orthorhombic lanthanum yttrium scandium phosphide LaY<sub>2</sub>ScP<sub>4</sub> (#65)
functional: r2SCAN meta-GGA
density: 4.374 g/cm^3
average distance from each atom to its closest neighbor: 2.793 Å